Calculated properties

Within ωB97M-V/SMD//B3LYP-D4, the aqueous oxidation of the Si-H bond of SiH(SiH3)(OH)-H (a cluster model of silicon) by HO2⁻ (3 further explicit waters, etchant at 1 mol/L, multistep oxidation) (remark: this method missed its lab check; probably too high, as this functional overestimates saddles with a long O-O bond) is found to have a gas-phase electronic part of the Gibbs energy barrier at 25 °C of 49.4 kJ/mol, a continuum solvation part of the Gibbs energy barrier at 25 °C of 10.3 kJ/mol, a zero-point part of the Gibbs energy barrier at 25 °C of -4.6 kJ/mol, a thermal enthalpy part of the Gibbs energy barrier at 25 °C of -1.8 kJ/mol and an entropic (-TΔS) part of the Gibbs energy barrier at 25 °C of 7.7 kJ/mol.

Ru on the Ni site at the Σ11 (113)[1-10] symmetric tilt grain boundary in fluorite NiSi2 (1 solute atom per 0.72 nm²) was studied in GGA-PBEsol (remark: not checked against measurements; the cut leaves faces that lie above the crystal's plain ones), where its Rice-Wang change in the work of separation per solute atom (negative if embrittling) (solute at its most stable site on either fracture surface) equals 0.89 eV.

An In atom (bonded to 5 O at 2.08 to 2.21 Å) in amorphous ternary oxide containing indium and gallium in a mole ratio of 1 to 2 (sample 8, generated by quenching, no defect introduced) was studied in r2SCAN with semicore states (remark: such values missed their lab check, which had only other elements; a learned potential made the glass), where its quadrupole coupling C_Q of ¹¹⁵In equals 201 MHz.

Within r²SCAN, a Zn atom (bonded to 4 O; 3.61 Å from the defect) at an O vacancy (charge +2; the missing O was bonded to 2 In, 1 Ga and 1 Zn; nearest metals In at 2.1 Å, Zn at 2.3 Å, Ga at 2.5 Å, In at 2.7 Å and In at 3.4 Å) in amorphous indium gallium zinc oxide with an atomic ratio of In:Ga:Zn = 4:2:3 (remark: such values missed their lab check; a learned potential made the glass) is found to have a quadrupole coupling C_Q of ⁶⁷Zn of 28.3 MHz and a field-gradient asymmetry η of 0.45.

a twofold-coordinated N with a dangling bond (bonded to two Si) near Si3N4/GaN interfaces on polar GaN faces (2.4 Å into the amorphous Si3N4 from interface 2, the N face, (000-1), of GaN against Si3N4, total charge 0, reaction: N• + H2 → N-H + H) was studied in HSE (remark: one path at one site in one model; not checked against measurements), where its reaction energy from separated reactants to separated products equals 0.33 eV.

Within ωB97M-V on a saddle from the learned potential OrbMol-v2, the gas-phase insertion Ru(CH3)Cp(CO)2 + SiF2 → Ru(SiF2CH3)Cp(CO)2 (remark: not checked against measurements; DFT didn't confirm this saddle) is found to have a transition-state electronic energy relative to the separated reactants (singlet path, step 2 of 2) of 40.8 kJ/mol.

tetragonal (P42/nmc) HfO2 with Sr on 6.25% of the cation sites and Nb on 12.5% of the cation sites (stress-free, one quasi-random Hf26Nb4Sr2O64 cell) was studied in r2SCAN+rVV10 (remark: the tetragonal cell is distorted, and is tetragonal only on average), where its mean Born effective charge of Nb equals 6.15 e, its mean Born effective charge of Hf equals 5.26 e, its mean Born effective charge of Sr equals 2.59 e and its mean Born effective charge of O equals -2.60 e.

One impact of a neutral 15 eV Ar atom on reconstructed F-terminated a-SiO2 surface (incident along the normal, aimed at a point 0.1 Å from the highest atom, which is F, on a line that passes 0.10 Å from F 0.8 Å above the top and 1.02 Å from Si 0.4 Å below the top, slab at 0 K, at the moment of the greatest force on the projectile) was studied in r2SCAN+rVV10 on r2SCAN geometries (remark: not checked against measurements; one trajectory, not a mean; a learned potential made the glass), where its potential energy (relative to the slab at rest and the projectile far away) equals 6.34 eV.

Within detailed balance with unit sticking on optB88-vdW//rev-vdW-DF2, SiH2F2 adsorbed on the Si-terminated Mo5Si3(110) surface (remark: the same calculation in rev-vdW-DF2 missed its lab check on binding energies) is found to have a log10 of the desorption rate constant in s⁻¹ (200 °C) of 5.4, a log10 of the desorption rate constant in s⁻¹ (300 °C) of 7.4 and a log10 of the desorption rate constant in s⁻¹ (400 °C) of 8.7.

Within r²SCAN, an O atom (bonded to 2 In and 1 Zn; 3.05 Å from the defect) at an O vacancy with one H 3.0 Å away (charge -1; as H on metal; the missing O was bonded to 1 Ga and 2 Zn; the metals nearest to the vacant site are Ga at 1.6 Å, Zn at 1.7 Å, Zn at 2.0 Å, Zn at 3.0 Å and Zn at 3.2 Å) in amorphous indium gallium zinc oxide with an atomic ratio of In:Ga:Zn = 5:1:3 (remark: such values missed their lab check; a learned potential made the glass; it may ionize in a larger cell; metals trap two of the electrons, and in HSE06 such forms are almost never as stable as charge +1) is found to have a quadrupole coupling C_Q of ¹⁷O of 5.71 MHz and a field-gradient asymmetry η of 0.41.

Within RPBE//rev-vdW-DF2, the splitting of Al(C2H5)3* into Al(C2H5)2* and C2H5* on the aluminum-terminated (110) face of Al3Ta already carrying 5.7 adsorbed bromine atoms per square nanometer (slab cell with a surface area of 1.4 nm²) (remark: the barrier may be far too high, as the path may not begin at the reactant's lowest pose; the layer rearranges into a higher form than its reference, and a lower one may exist; any barrier to entering the layer is left out; only an estimate, as no saddle converged) is found to have an energy of the transition state relative to the gas-phase reactant of 0.46 eV.

Within ωB97X-D3(BJ), the product complex of the vapor-phase ligand redistribution RuF5 + SiCl4 → RuClF4 + SiCl3F (multiplicity = 4) is found to have a Si-F distance (bond that the reaction forms) of 1.63 Å and a Si-F Mayer bond order (bond that the reaction forms) of 0.93.

Within r2SCAN on HSE06 geometries, Mg on Si's site next to P on Si's site in beta-Si3N4 (P63/m) (charge 0, spin 1/2, about C1 symmetry, nucleus: N with 3 Si at 1.73 to 1.75 Å, 2.75 Å from the atom with the most spin) (remark: in a test radical the isotropic part was over 25% off the all-electron value) is found to have an isotropic ¹⁴N hyperfine coupling a of 3.16 MHz and an axial ¹⁴N hyperfine coupling b (A∥ = a + 2b) of 1.93 MHz.

Germanium diffusing by the vacancy mechanism in Al3Ni2 (P-3m1) (begun from Ge on an Ni site and an Ni vacancy, lowest pair configuration with Ge relocated to an Al site) was studied in r²SCAN (remark: not checked against measurements; an upper bound; activation energies built on it missed their lab check), where its migration barrier (within the (001) plane) equals 2.94 eV, its upper bound on the migration barrier (in all three dimensions) equals 3.14 eV and its top of the highest hop in which the guest moves (above the lowest guest-vacancy pair) equals 1.88 eV.

An N atom (bonded to 2 C, and to Zn of the surface) of intact adsorbed pyridine on bare zinc-blende ZnS(110) (coverage = 0.82/nm2) was studied in PBEsol ΔSCF on r2SCAN+rVV10 geometries (remark: its lab check passed, but had no case like this; less sure, as electrons probably drifted into a level that the hole pulls down), where its core-level N 1s binding energy (from the vacuum level of the adsorbate-free surface, calibrated to one measured line) equals 405.24 eV.

Hf on Al's site next to a vacancy of Al in wurtzite AlN (P63mc) (charge 0, spin 1, about Cs symmetry, nucleus: N with 4 Al at 1.89 to 1.90 Å, 2.89 Å from the atom with the most spin, mean of 2 alike) was studied in HSE, where its isotropic ¹⁴N hyperfine coupling a equals 1.84 MHz, its axial ¹⁴N hyperfine coupling b (A∥ = a + 2b) equals 0.97 MHz, its quadrupole coupling eQVzz/h of ¹⁴N equals -0.06 MHz, its net spin on the atom (in its Voronoi cell) equals 0.032 electrons, its net s spin on the atom (in its PAW sphere) equals 0.002 electrons and its net p spin on the atom (in its PAW sphere) equals 0.024 electrons.

bond cleavage in HCOOH* yielding CHOH* and O* on the (111) facet of Rh after preadsorption of 1.9 C5H4Et per nm² (slab cell with a surface area of 1.57 nm²) was studied in RPBE//rev-vdW-DF2 (remark: any barrier to entering the layer is left out), where its energy of the transition state relative to the gas-phase reactant equals 1.00 eV.

Within r2SCAN with semicore states, an In atom (bonded to 6 O at 2.08 to 2.33 Å) in amorphous In-Zn oxide (In:Zn = 5:1) (defect-free, quenched sample 6) (remark: such values missed their lab check, which had only other elements; a learned potential made the glass) is found to have a quadrupole coupling C_Q of ¹¹⁵In of -204 MHz.

Within HISS, a divacancy (V2) in cubic diamond (carbon) (overall spin moment 2 μB when the defect charge is 0, 1 μB when it is -1) (remark: the spin is unsure; may be a broken-symmetry spin state; this method missed its lab check) is found to have a transition level above valence band (0/-1) of 2.75 eV and a transition level below conduction band (0/-1) of 3.26 eV.

A complex of a titanium dopant on a hafnium site and an aluminum dopant on a hafnium site in monoclinic hafnium(IV) oxide (P21/c) (charge 0, spin 1/2, about C1 symmetry, nucleus: O with 3 Hf at 2.02 to 2.16 Å, 2.97 Å from the atom with the most spin) was studied in HSE (remark: a lower, rearranged state exists), where its net p spin on the atom (in its PAW sphere) equals 0.018 electrons.

the step SiH(CH3)3* → Si(CH3)3* + H* on hfac-precovered Ir(111) (1.9 hfac/nm²) (1.61 nm² cell, hfac: hexafluoroacetylacetonate) was studied in harmonic transition-state theory on optB88-vdW//rev-vdW-DF2 (remark: the same calculation in rev-vdW-DF2 missed its lab check on clean surfaces' barriers; may be too fast, as any rise to the separated fragments isn't counted), where its log10 of the forward rate constant in s⁻¹ (200 °C) equals 11.6, its log10 of the forward rate constant in s⁻¹ (300 °C) equals 11.7 and its log10 of the forward rate constant in s⁻¹ (400 °C) equals 11.7.

the first transition state in the aqueous oxidation of the Si-Si bond of Si(OH)3-Si(OH)3 (a cluster model of silicon) by peracetic acid (3 further explicit waters, etchant at 1 mol/L, multistep oxidation; at this point: Si-O forms) was studied in B3LYP-D4/C-PCM, where its Si-Si distance (bond to the leaving group) equals 2.351 Å, its magnitude of the imaginary frequency equals 71 cm-1, its Si-O distance (forming bond) equals 2.855 Å and its angle between the forming bond and the bond to the leaving group equals 79 degrees.

Within LAK on r2SCAN geometries, an O atom (bonded to 2 In and 1 Zn; 2.64 Å from the defect) at interstitial H (charge -1; as H on metal; nearest metals Zn at 1.7 Å, Zn at 1.7 Å, Zn at 2.6 Å, In at 2.6 Å and In at 3.3 Å) in amorphous In-Zn oxide (In:Zn = 1:5) (remark: such values missed their lab check; a learned potential made the glass; usually not the lowest form at this charge; the sign means little, as η is near 1) is found to have a quadrupole coupling C_Q of ¹⁷O of -4.49 MHz.

Within r²SCAN, Be-substituted AlSb (F-43m, 3.12% Be occupancy on the Al site, 5.4×10²⁰ cm⁻³) (periodic impurity array (q = 0), undoped r2SCAN+rVV10 latt. params., w/o SOC) (remark: not checked against measurements) is found to have a Fermi level below the valence band edge of 0.173 eV and a Fermi level below the conduction band edge of 1.624 eV.